[hybrid DFT (HSE06)] RbBr3 in I4/mcm, no. 140: calculated least direct gap = 3.05 eV
[hybrid DFT (HSE06)] BiIr2AsS2 in P21, no. 4: calculated least direct gap = 1.98 eV
[DFT (r2SCAN)] Mg2ZnMn3O8 in C2/m (remark: the magnetic order is undecided): magnetic moment = 0.0 μB/atom
[hybrid DFT (HSE06)] KAsF6 in R-3, no. 148: calculated least direct gap = 8.53 eV, density = 2.52 g/cm³, energy above competing phases = -235 meV/atom
[DFT-PBEsol] NaNbSe2 in P63/mmc, compare: elements: band gap in PBEsol = 0.48 eV
[DFT-PBE] LaCoSn in Pnma, no. 62: formation energy = -0.5 eV/atom
[r2SCAN+rVV10] CsCrOF2 in Cmcm, no. 63: formation energy = -2.7 eV/atom
[DFT (r2SCAN)] Na2Y2SnTe5 in R3m, no. 160: formation energy = -1.3 eV/atom
[r2SCAN+U] Li2FeScO4 in Imma, no. 74: density = 3.84 g/cm³, energy above competing phases = 47 meV/atom
[DFT (r2SCAN)] KNa3Si4 in Cc, no. 9: formation energy = -0.1 eV/atom
[hybrid DFT (HSE06)] NaTlCl2 in P63/mmc: calculated least direct gap = 4.25 eV
[r2SCAN+rVV10] UO2F in P21/m, no. 11: largest atomic moment = 0.85 μB, magnetisation = 0.00 T
[DFT-PBE] Mo2Ni7Zn in C2/m, no. 12: formation energy = -0.1 eV/atom
[DFT (r2SCAN)] B2 LaCd: formation energy = -0.4 eV/atom
[DFT (r2SCAN)] Nb3Zn in Pm-3n, no. 223: formation energy = 0.0 eV/atom
[DFT (r2SCAN)] NiSbS in P213, no. 198: bulk modulus = 102 GPa